Calculated properties

MACE-MPA-0 (machine-learned potential) run on hexagonal Ti2PtNiAl2 (P-6m2, no. 187) finished: bulk modulus = 141 GPa
PET-MAD-S 1.6+D3(BJ) (machine-learned potential) run on Li2YLuF8 (I-4) finished: bulk modulus = 89 GPa
r²SCAN run on rhombohedral tribarium tungstate (R-3, no. 148) finished: bulk modulus = 88 GPa
PBEsol run on monoclinic In2PSb (Cm, no. 8) finished: bulk modulus = 53 GPa
r²SCAN run on BaInGaO4 (Imma) finished: bulk modulus = 129 GPa
PBEsol run on Fr3Y2LuS6 (C2/m) finished: bulk modulus = 46 GPa
PBEsol run on rhombohedral Nb3V3IrAu (R3, no. 146) finished: bulk modulus = 223 GPa
PET-MAD-S 1.6+D3(BJ) (machine-learned potential) run on tetragonal AgCuAl2S4 (I-42m, no. 121) finished: bulk modulus = 79 GPa
r²SCAN run on monoclinic La2PtSi (P21/m, no. 11) finished: bulk modulus = 69 GPa
PET-OMAD-S (machine-learned potential) run on monoclinic Y6AsSe5 (C2/m, no. 12) finished: bulk modulus = 84 GPa
PBEsol run on Ca12Sn3SiO4 (Im-3m) finished: bulk modulus = 61 GPa
PBEsol run on monoclinic Co2PtNi8 (C2/m, no. 12) finished: bulk modulus = 237 GPa
MACE-MPA-0 (machine-learned potential) run on rhombohedral BaPdCuGa (R3m, no. 160) finished: bulk modulus = 44 GPa
PBEsol run on trigonal Mg2CdZnSe4 (P3m1, no. 156) finished: bulk modulus = 52 GPa
r²SCAN run on InAl3As2P2 (Pmm2) finished: bulk modulus = 78 GPa
PBEsol run on monoclinic MgIn2 (C2/c, no. 15) finished: bulk modulus = 45 GPa
PET-OMat-S (machine-learned potential) run on MgAgInSe2S (Cm) finished: bulk modulus = 46 GPa
MACE-MPA-0 (machine-learned potential) run on monoclinic In3Al3As2Sb4 (Cm, no. 8) finished: bulk modulus = 46 GPa
MACE-MPA-0 (machine-learned potential) run on monoclinic Ba2Cu3AgO4 (C2/m, no. 12) finished: bulk modulus = 60 GPa
SevenNet-l3i5 (machine-learned potential) run on monoclinic Ca2Rh2Fe2AsP3 (C2, no. 5) finished: bulk modulus = 126 GPa
PBEsol run on tetragonal MnCo5Ga4 (P4/mmm, no. 123) finished: bulk modulus = 201 GPa
PET-OMAD-S (machine-learned potential) run on orthorhombic Mg2YIn3 (Cmmm, no. 65) finished: bulk modulus = 50 GPa
SevenNet-0 (machine-learned potential) run on CaMg3Cu3 (P63/m) finished: bulk modulus = 34 GPa
PBEsol run on tetragonal Ta2NbW5 (I4/mmm, no. 139) finished: bulk modulus = 277 GPa